Calculated properties

At the binary-encounter-Bethe (BEB) theory on G0W0 levels//ωB97X-D3(BJ) level, gaseous GaEtCl (name: chloro(ethyl)gallium) (remark: this method missed its lab check) shows a peak value of the total electron ionisation cross-section Q_ion of 12.9 Å².
According to r2SCAN meta-GGA, indium on the boron sublattice at the As-core 90° Shockley partial dislocation in boron arsenide (BAs) [F-43m] (Burgers vector 1/6⟨112⟩, line along ⟨110⟩, glide plane (111), core structure: glide set, with the double-period reconstruction, one defect per 13.5 Å of line) has a nearest-neighbour distance of In in the bulk, charge state 0 of 2.41 Å, a net charge on the indium atom from Löwdin population analysis, for the bulk defect with total charge 0 of 0.17 e and a bulk defect relaxation volume (q = 0) of 24.1 Å3.
According to PBEsol on r2SCAN+rVV10 geometries, a (111) superlattice of perovskite SrZrO3 and BaZrO3 (1 and 1 cation planes in turn, stress-free, space group Pmn21, pseudocubic axes a ≤ b ≤ c) (remark: not checked against measurements) has a mean Born effective charge Z*aa of Zr of 6.03 e, an avg. Zr Born effective charge (BEC, bb component) of 6.00 e, a mean cc component of the Born effective charge tensor of Zr of 6.00 e, a mean Born effective charge Z*aa of O of -2.86 e, an avg. O Born effective charge (BEC, bb component) of -2.88 e and a mean cc component of the Born effective charge tensor of O of -2.88 e.
At the r2SCAN meta-GGA level, an O atom (bonded to 2 In, 1 Ga and 1 Zn; 3.03 Å from the defect) at interstitial H (charge -1; as H on metal; nearest metals Zn at 1.7 Å, Zn at 1.7 Å, Zn at 2.5 Å, Zn at 2.7 Å and In at 3.0 Å) in amorphous indium gallium zinc oxide with an atomic ratio of In:Ga:Zn = 2:1:3 (remark: not checked against measurements; a learned potential made the glass; usually not the lowest form at this charge; includes a lasting rearrangement of the glass; without the cell's charged background, about 0.2 eV higher per unit of positive charge; with the core hole its sign may differ) shows an initial-state O 1s core-level shift (CLS) from the mean O binding energy in the defect-free film of 0.39 eV and an initial-state O 1s core-level binding energy shift relative to the same atom in the defect-free structure of -0.30 eV.
At the HSE06-D3(BJ)//r2SCAN+rVV10 level, the reaction O-H* + Ti(NMe2)4 → O-Ti(NMe2)3* + HNMe2 (first ligand exchange) on hydroxylated (010) surface of β-Ga2O3 with terminal and bridging OH densities of 5.8 and 5.8 nm⁻², respectively (lateral cell area of 1.37 nm²) (remark: not checked against measurements) shows an energy of adsorption before reaction, with negative values for bound states of -1.10 eV, an E_rxn (separated products vs. separated reactants) of -1.44 eV, an overall reaction energy at the best site found, separated reactants to separated products of -1.51 eV, an energy change from separated reactants to products still adsorbed on the surface of -1.72 eV and an energy required to desorb the gaseous product of 0.27 eV.
At the r2SCAN meta-GGA level, interstitial S in WC [P-6m2] (another low site, S takes a site of C and pushes that atom out, S next to 6 W and 9 C, host C displaced off the lattice sites, 0.05 Å from the nearest ideal C site) shows a QTAIM atomic charge q(S) of -1.06 e and a QTAIM atomic basin volume of S of 12.8 Å3.
At the r2SCAN+rVV10 level, Pca2₁ ZrO2:C (3.12% anion-site substitution, 3.12% of O sites vacant for charge compensation) (unstrained Zr32C2O60 supercell) (remark: not checked against measurements) shows a mean high-frequency relative permittivity of 5.33.
According to r2SCAN ΔSCF on r2SCAN+rVV10 geometries, a Cl atom (in Cl4W; bonded to W, and to Pd of the surface; one of 3 alike) of the adsorbed product of the step WCl5 → WCl4* + Cl* on bare Pd(111) (coverage 0.95 per nm²) (remark: its lab check passed, but had no case like this; the product may have lower forms) has a Cl 2p3/2 BE (vs. EF, one-point calibration to experiment) of 198.16 eV.
At the DFT-LDA level, (Nd, Al) co-substituted perovskite CaTiO3 (3 Nd on Ca sites and 3 Al on Ti sites per 8 formula units) (one special quasirandom structure, stress-free, space group P1, pseudo-cubic axes ordered a ≤ b ≤ c) (remark: the same calculation in PBEsol on the r2SCAN+rVV10 structure missed its lab check) shows an aa component of the electronic dielectric tensor of 5.41, a b-axis optical permittivity of 5.50 and a high-frequency relative permittivity parallel to the c axis of 5.32.
At the binary-encounter-Bethe (BEB) theory on G0W0 levels//ωB97X-D3(BJ) level, gaseous Pb(OH)4 (name: tetrahydroxolead) (remark: not checked against measurements; too low, as an outer core shell is left out) shows a σ_ion (total, electron impact, 100 eV) of 11.5 Å², a σ_ion (total, electron impact, 200 eV) of 9.67 Å², a σ_ion (total, electron impact, 500 eV) of 5.94 Å² and a σ_ion (total, electron impact, 1000 eV) of 3.67 Å².
According to r2SCAN meta-GGA, Os migration by the vacancy mechanism in TaN [P-6m2] (on Ta's site, paired with a vacancy of Ta) (remark: not checked against measurements; activation energies built on it missed their lab check) has a migration barrier within the (001) plane of 4.11 eV, an Em (3D), upper bound of 5.06 eV and an E_saddle,max (solute hops) − E_min (solute–vacancy pair) of 3.71 eV.
At the RPBE//rev-vdW-DF2 level, CH3CH(CH3)OH* → CH3CH(CH3)O* + H* on Ir(111) precovered with 7.8 Cl/nm² (lateral cell area: 1.03 nm²) (remark: the barrier may be too high, as the path starts above the reactants' lowest state; the search may have missed a lower arrangement of the layer) shows an energy of the activated complex relative to the reactant in the gas phase of 2.30 eV and a transition-state destabilization relative to the clean surface, both energies referenced to the gas (positive = less stable) of 1.37 eV.
According to PBEsol at r2SCAN's lattice, Ge on Zr's site next to N on O's site in monoclinic ZrO2 [P21/c] (charge +1, at a 3-fold site of O, C1 symmetry) has a length of the defect's N-O bond of 1.470 Å.
According to binary-encounter-Bethe (BEB) theory on G0W0 levels//ωB97X-D3(BJ), gaseous Ga(SiH3)3 (name: tris(silyl)gallium) (remark: not checked against measurements) has a Maxwellian electron-impact ionization rate coefficient at Te = 2 eV of 6.9e-16 m³/s, a Maxwellian electron-impact ionization rate coefficient at Te = 3 eV of 5.2e-15 m³/s, a Maxwellian electron-impact ionization rate coefficient at Te = 5 eV of 3.2e-14 m³/s and a Maxwellian electron-impact ionization rate coefficient at Te = 10 eV of 1.5e-13 m³/s.
According to r2SCAN meta-GGA, interstitial O at the Σ5 (310)[001] symmetric tilt grain boundary in θ-CuAl2 (solute coverage of 2.2 nm⁻²) (remark: may include another fault beside the boundary) has a min. O-Al interatomic distance, d_min of 1.89 Å and an expansion normal to the boundary relative to the clean boundary of 0.09 Å.
According to r2SCAN meta-GGA, the Cl_O defect in a-In-Ga-Zn-O with a cation ratio of In:Ga:Zn = 3:2:1 (original local environment of the O site: 1 Ga at 1.88 Å, 1 Zn at 1.98 Å, 2 In at 2.36 and 2.58 Å) (remark: a learned potential made the glass; not checked against measurements; one site in one model) has a Fermi level, counted upwards from the conduction band minimum, at which the ion takes two electrons and parts into a neutral O vacancy and a distant ion (charge +1) of 1.20 eV.
At the GGA-PBEsol level, rutile-phase TiO2 containing 1 In and 1 V in place of Ti atoms per 16 formula units (lowest-energy configuration in the search, zero-stress geometry, symmetry Cm, a ≤ b along the parent rutile axes) (remark: not checked against measurements) shows a lattice parameter along the a axis of 4.617 Å, a cell length b of 4.617 Å, a lattice parameter c of 2.958 Å, a volume per formula unit of 31.52 Å3 and a maximum deviation of the cell angles from 90° of 0.3 °.
According to transition-state theory on r2SCAN+rVV10, the reaction Si-O + H2S → Si-SH + H-O of one molecule with one Si-O bond in Si2N2O with an amorphous structure (at a typical Si–O–Si linkage of 163°, breaking bond 1.61 Å, target Si bonded to 1 O and 3 N, leaving O to 2 Si) (remark: not checked against measurements; a learned potential made the glass; other bonds change too; the highest of 2 saddles; includes the molecule's move from another atom, where it may react more easily; a higher saddle may lie on the way; no tunnelling or back reaction) has a log₁₀ A (pre-exponential factor A in s⁻¹, with zero-point correction, 25 °C) of 12.2, a common logarithm of the rate constant in s⁻¹ at T = 400 °C, given a molecule neighboring the bond of -7.1, a log₁₀ A (pre-exponential factor A in s⁻¹, with zero-point correction, 400 °C) of 12.6, a common logarithm of the rate constant in s⁻¹ at T = 900 °C, given a molecule neighboring the bond of 1.4 and a log₁₀ A (pre-exponential factor A in s⁻¹, with zero-point correction, 900 °C) of 12.7.
According to HSE06 on r2SCAN geometries, a Ga atom (neighbours O at 1.84, 1.87 and 1.87 Å; H at 1.62 Å; nearest metal Ga at 2.78 Å; 1.62 Å from the defect) at an O vacancy holding one H (charge +1; as H on metal; the missing O was bonded to 1 In and 2 Ga; nearest metals Ga at 1.9 Å, Ga at 2.1 Å, In at 2.2 Å, Ga at 3.6 Å and Ga at 3.6 Å) in In-Ga-O in the amorphous phase (In:Ga at. ratio 1:5) (remark: such values missed their lab check; a learned potential made the glass) has a ⁷¹Ga NMR quadrupolar coupling parameter C_Q of -13.6 MHz and an asymmetry parameter of the nuclear quadrupole interaction of 0.81.
At the r2SCAN with semicore states level, an O atom (bonded to 1 In and 3 Zn at 1.91 to 2.16 Å) in In-Zn-O in the amorphous phase (In:Zn at. ratio 1:5) (undefected host, quenched structure no. 6) (remark: such values missed their lab check; a learned potential made the glass) shows an electric quadrupole coupling constant C_Q of the O-17 nucleus of -0.73 MHz.
At the HSEsol level, the Li_{Zn}–Li_{Zn} center in zincite (zinc oxide) (most stable geometry for each charge state) (remark: not checked against measurements) shows a V_rel (q = 0) of 2.3 Å3, a slope of the defect formation energy versus biaxial strain in the (001) plane (tensile positive) for charge state 0 of -15 meV/%, a minimum ∂E_form/∂ε over orientations, uniaxial tension along [100] with lateral relaxation, charge state 0 of -33 meV/% and a dE_f/dε for uniaxial stress ∥ [100] (ε > 0 in tension, q = 0, max. over orientations) of 40 meV/%.
At the transition-state theory on HSE06-D3(BJ)//r2SCAN+rVV10 level, the etch step (*Si)2(*SiH)Si• + CH3Cl(g) → (*Si)2(*SiH)SiCl + CH3(g) (the dangling bond taking Cl from CH3Cl) on dimerized Si(100)-(2×1) with one terminal Si-H bond per dimer atom (1.18 nm² slab model) (remark: this method missed its lab check on barriers; semilocal DFT tends to lower or remove radicals' barriers) shows a log10 of the forward rate per vacant site (s⁻¹) from the gas at a reactant partial pressure of 1 Torr and 25 °C of 0.2, a log10 of the forward rate per vacant site (s⁻¹) from the gas at a reactant partial pressure of 1 Torr and 250 °C of 1.8, a log10 of the forward rate per vacant site (s⁻¹) from the gas at a reactant partial pressure of 1 Torr and 600 °C of 2.8, a log10 of the rate constant in s⁻¹ for reaction from the adsorbed state at 25 °C of 5.4, a log10 of the rate constant in s⁻¹ for reaction from the adsorbed state at 250 °C of 8.5 and a log10 of the rate constant in s⁻¹ for reaction from the adsorbed state at 600 °C of 10.2.
According to RPBE, a normal Al–O bond near the interface of SiO2 with the polar faces of Al0.25Ga0.75N (0.1 Å into the amorphous SiO2 from interface 1, the metal face, (0001), of Al0.25Ga0.75N against SiO2, total charge 0, reaction: Al-O + H2O → Al-OH + H-O) (remark: one path at one site in one model; may include a change elsewhere in the stack; not checked against measurements) has a forward barrier height of 2.28 eV, an activation energy for the reverse reaction, Ea,r of 0.17 eV and an energy change of the reaction (products minus reactants) of 2.11 eV.
According to r2SCAN+rVV10, polar orthorhombic (Pca21) Hf0.5Zr0.5O2 with Sr on 3.12% of the cation sites and Ta on 6.25% of the cation sites (stress-free, one quasi-random Zr15Hf14Ta2SrO64 cell, uniform polarization reversal through the tetragonal structure) (remark: not checked against measurements) has an activation barrier for ferroelectric switching of 52.6 meV per formula unit, an energy offset of the reversed-polarization state from the starting state, without dopant migration of -6.3 meV per formula unit and a spontaneous polarization Ps (half the switched charge along c) of 53.8 μC cm⁻².
According to ωB97M-V/SMD//B3LYP-D4, the third transition state in the aqueous cleavage of the Si-Si bond of Si(SiH3)(OH)2-SiH3 (a cluster model of silicon) by F⁻ (4 further explicit waters, etchant at 1 mol/L, associative path; at this point: H transfer) has a partial charge on the central Si from IAO population analysis of 1.59 e and a net atomic charge of the leaving Si from IAO population analysis of -0.07 e.
According to RPBE on rescaled rev-vdW-DF2 geometries, Ta-substituted C54-TiSi2(131) (one Ti site, 0.6 Å below the Si/Ti-terminated surface) (lattice constants ordered a < b < c) (remark: the same calculation in rev-vdW-DF2 missed its lab check on pure metals) has a Ta_Ti defect formation energy with chemical potentials from solid Ta and solid Ti of 0.29 eV and an E_segr from a like site at 4.6 Å depth to this site (negative if exothermic) of 0.14 eV.
At the r2SCAN+rVV10 level, wurtzite ZnO with 16.7% Li and 16.7% Ga on the cation sublattice (zero stress, single Zn32Li8Ga8O48 SQS, homogeneous polarization switching via the nonpolar h-BN-like phase) (remark: not checked against measurements) shows an activation barrier for ferroelectric switching of 72.8 meV per formula unit, an energy offset of the reversed-polarization state from the starting state, without dopant migration of 3.4 meV per formula unit and a spontaneous polarization Ps (half the switched charge along c) of 86.3 μC cm⁻².
At the r2SCAN-D4/SMD//B3LYP-D4 level, the aqueous cleavage of the Si-O bond of Si(OSiH3)F2-OSiH3 (a cluster model of SiO2) by OH⁻ (6 further explicit waters, etchant at 1 mol/L, associative path) (remark: this method missed its lab check) shows an activation free energy at 25 °C (largest rise from the reactants or any earlier minimum) of 56.8 kJ mol⁻¹ and a log10(k_Eyring/s⁻¹) per bond at 25 °C with 1 mol/L etchant of 2.8.
According to ωB97M-V//ωB97X-D3(BJ), gaseous Fe(iPr-amd)2 (name: bis(N,N'-diisopropylacetamidinato)iron) (remark: not checked against measurements) has a VIE of 6.36 eV and an adiabatic ionization energy of 6.12 eV.
At the HISS level, O interstitial in amorphous In-Ga-O (In:Ga = 2:1) (at a site where it rests at charge 0 as a peroxide ion, with O bonded to Ga at 2.14 Å, In at 2.24 Å, In at 2.44 Å, and O bonded to Ga at 2.05 Å, In at 2.23 Å, In at 2.40 Å, In at 2.63 Å) (remark: a learned potential made the glass; not checked against measurements, and a related check on crystals missed; a single hole may be bound too weakly; one site in one model; a lower form of another sort isn't counted) shows a charge-state transition level (0/−) under the CBM of 1.61 eV and a charge-state transition level (0/−) referenced to the VBM of 1.86 eV.
At the r2SCAN+rVV10 level, the reaction N-H* + Mn(iPr-amd)2 → N-Mn(iPr-amd)* + HiPr-amd (first ligand exchange; iPr-amd = N,N'-diisopropylacetamidinato) on β-Si3N4(0001) with 6.0 NH2 and 6.0 NH per nm² (1.50 nm² cell) (remark: this method missed its lab check on barriers; a higher saddle may lie on the way) shows an activation energy with respect to the adsorbed reactant of 0.44 eV, a saddle-point energy relative to the separated reactants of -0.59 eV, a reverse activation energy from the adsorbed products of 0.15 eV and an effective energy barrier including the desorption step (largest climb from any state to any later state) of 1.26 eV.
At the LAK on r2SCAN+rVV10 geometries level, γ-InSe (R3m) with 3.12 % of the In atoms substituted by Zn, i.e. 5.3×10²⁰ Zn per cm³ (bulk layered crystal, periodic neutral dopants, site beside 3 Se and 1 In (lower half of its layer, along z), undoped r2SCAN+rVV10 lattice, site symmetry 3m, no SOC) (remark: not checked against measurements; another form is close in energy, and other methods may prefer it) shows an energy of the VBM above the Fermi level for the undoped host at the same hole concentration, assuming rigid bands of 0.310 eV and a DOS(EF) of the pristine host under equivalent rigid-band hole doping of 2.9e+21 per eV per cm³.